DFT results

orthorhombic Ni2Si(001) covered by tetragonal NbAs(001); r2SCAN+rVV10 (remark: the work of separation and contact potential missed their lab checks); work of separation (WoS) 2.28 J/m²; V_CPD -0.27 eV
hexagonal La(0001) covered by monoclinic CoGe(100); r2SCAN+rVV10; work of separation (WoS) 3.06 J/m²; d_min (film–substrate) 2.66 angstrom; V_CPD 1.41 eV
tetragonal AlInP2(100) [zincblende (110)] covered by trigonal SiO2(01-11); r2SCAN+rVV10; work of separation (WoS) 0.97 J/m²; interface dipole potential step ΔV 0.24 eV
rhombohedral NiS(11-20) covered by cubic RuAl(110); r2SCAN+rVV10; work of separation (WoS) 2.70 J/m²; d_min (film–substrate) 2.25 angstrom; V_CPD -0.72 eV
I41md TaP(001) on Fm-3m GeTe(100); r2SCAN+rVV10 (remark: this method failed a lab check: work of separation); work of separation (WoS) 1.32 J/m²
tetragonal CaHBr(001) covered by tetragonal WO3(001); r2SCAN+rVV10; work of separation (WoS) 0.35 J/m²; interface dipole potential step ΔV -0.56 eV
Cmc21 MoP2(010) on Pbcn W2C(010); r2SCAN+rVV10; work of separation (WoS) 3.09 J/m²; d_min (film–substrate) 2.33 angstrom; V_CPD 0.48 eV
Pnma IrSi(101) on Fm-3m PbS(100); r2SCAN+rVV10 (remark: this method failed a lab check: work of separation); work of separation (WoS) 1.12 J/m²
CuAu(101) on C(0001) (graphite structure); r2SCAN+rVV10 (remark: this method failed its lab check); interfacial cleavage energy 0.48 J/m²; adhesion energy W_ad (capped at twice the metal's surface energy) 0.48 J/m²
trigonal SiO2(01-11) covered by cubic In2O3(100); r2SCAN+rVV10; work of separation (WoS) 1.59 J/m²; interface dipole potential step ΔV 1.59 eV
cubic RbH(110) covered by trigonal SiO2(01-11); r2SCAN+rVV10; work of separation (WoS) 0.66 J/m²; interface dipole potential step ΔV -0.05 eV
P63/mmc Zr(10-10) on C2/m Ni3Sn4(100); r2SCAN+rVV10 (remark: the work of separation and contact potential missed their lab checks); work of separation (WoS) 3.66 J/m²; V_CPD -0.52 eV
tetragonal PdSe(110) covered by orthorhombic SrV2O6(101); r2SCAN+rVV10; work of separation (WoS) 0.33 J/m²; d_min (film–substrate) 3.15 angstrom; interface dipole potential step ΔV 0.69 eV
cubic Ge(111) covered by cubic Si(111); r2SCAN+rVV10; work of separation (WoS) 2.92 J/m²; interface dipole potential step ΔV -0.18 eV
orthorhombic YFeO3(001) covered by cubic Cu3TaSe4(110); r2SCAN+rVV10; work of separation (WoS) 0.84 J/m²; interface dipole potential step ΔV 1.79 eV
Sb(0001) deposited on HfO2(110) (polar orthorhombic hafnia type); r2SCAN+rVV10 (remark: this method failed a lab check: a work of adhesion's change between two substrates); interfacial cleavage energy 0.57 J/m²; adhesion energy W_ad (capped at twice the metal's surface energy) 0.42 J/m²; contact angle (CA) 0 °
orthorhombic LaOS(111) covered by tetragonal NbP(001); r2SCAN+rVV10 (remark: this method failed a lab check: work of separation); work of separation (WoS) 1.79 J/m²
cubic ZrIr3(100) covered by tetragonal NbAs(001); r2SCAN+rVV10 (remark: the work of separation and contact potential missed their lab checks); work of separation (WoS) 3.53 J/m²; V_CPD -0.68 eV
R-3m Sr3V2O8(0001) on Pn-3m SiC2N4(111); r2SCAN+rVV10; work of separation (WoS) 0.93 J/m²
tetragonal TiGa3(101) covered by hexagonal CuS(0001); r2SCAN+rVV10; work of separation (WoS) 1.73 J/m²; d_min (film–substrate) 2.35 angstrom; V_CPD 1.02 eV
Cc Ga2S3(010) on I-42d MgSiAs2(110); r2SCAN+rVV10; work of separation (WoS) 0.41 J/m²
trigonal SiO2(01-11) covered by tetragonal Ta2B(211); r2SCAN+rVV10 (remark: this method failed a lab check: work of separation); work of separation (WoS) 2.01 J/m²
Rh(111) on LaScO3(010) (orthorhombic perovskite structure); r2SCAN+rVV10 (remark: this method failed a lab check: a work of adhesion's change between two substrates); interfacial cleavage energy 1.22 J/m²; adhesion energy W_ad (capped at twice the metal's surface energy) 1.22 J/m²; contact angle (CA) 123 °
hexagonal Pd2Ge(10-10) covered by orthorhombic PdGe(111); r2SCAN+rVV10; work of separation (WoS) 2.68 J/m²; d_min (film–substrate) 2.38 angstrom; V_CPD -0.25 eV
orthorhombic MgSiN2(010) covered by orthorhombic ZrSi2(010); r2SCAN+rVV10 (remark: this method failed a lab check: work of separation); work of separation (WoS) 2.52 J/m²
tetragonal NbP(001) covered by tetragonal NbGa3(001); r2SCAN+rVV10 (remark: the work of separation and contact potential missed their lab checks); work of separation (WoS) 2.32 J/m²; V_CPD -0.05 eV
orthorhombic Sr2GeSe4(100) covered by cubic Bi4Ge3O12(110); r2SCAN+rVV10; work of separation (WoS) 0.77 J/m²
Fd-3m MgRh2O4(100) on P4/nmm BiOF(001); r2SCAN+rVV10; work of separation (WoS) 0.90 J/m²; interface dipole potential step ΔV 0.28 eV
Fd-3m C(110) on Fm-3m Rb2PbCl6(110); r2SCAN+rVV10; work of separation (WoS) 0.58 J/m²; interface dipole potential step ΔV -1.28 eV
R-3m Bi4Te3(10-14) on I-42d SiO2(101); r2SCAN+rVV10; work of separation (WoS) 0.19 J/m²; interface dipole potential step ΔV -1.08 eV
tetragonal YPO4(110) covered by SiO2(101) (I-42d); r2SCAN+rVV10; work of separation (WoS) 0.81 J/m²; interface dipole potential step ΔV 0.56 eV
orthorhombic Si2N2O(100) covered by monoclinic SnNb2O6(100); r2SCAN+rVV10; work of separation (WoS) 1.08 J/m²; interface dipole potential step ΔV 0.41 eV